DFT results

Compound  System  Theory  Remark  Result
bare Si0.5Ge0.5(100), with buckled dimers (p(2×2))  surface Si atom (bonded to 3 Ge, and to N of the adsorbate; 0.3 Å below the adsorbate-free surface's top heavy atom) beside intact adsorbed SiMe3(NHSiMe3), coverage 0.82 per nm²  r2SCAN ΔSCF on r2SCAN+rVV10 geometries  its lab check passed, but had no case like this; one random arrangement of the alloy  core-level Si 2p3/2 binding energy (from the vacuum level of the adsorbate-free surface, calibrated to one measured line) 105.01 eV; core-level Si 2p3/2 binding-energy shift (relative to the substrate's own line) 0.80 eV; initial-state part of the Si 2p3/2 shift (relative to the substrate's own line) 0.77 eV; final-state (screening) part of the Si 2p3/2 shift (relative to the substrate's own line) 0.03 eV
bare (0001) face of beta-Si₃N₄  surface Si atom (bonded to 3 N, and to O of the adsorbate; 0.2 Å below the adsorbate-free surface's top heavy atom) beside intact adsorbed HCOOH, 0.67 nm⁻² coverage  PBEsol ΔSCF on r2SCAN+rVV10 geometries  its lab check passed, but had no case like this; the surface is metastable, as it has a lower form; at best metastable, as a reacted form is lower  core-level Si 2p3/2 binding energy (from the vacuum level of the adsorbate-free surface, calibrated to one measured line) 106.53 eV; core-level Si 2p3/2 binding-energy shift (relative to the substrate's own line) -0.20 eV